intermetallic Fe4NiInGa [#8] by PET-OMat-S (machine-learned potential) => mixing energy relative to Fe4NiGa2 and Fe4NiIn2 in the R-3m structure 16.38 meV per atom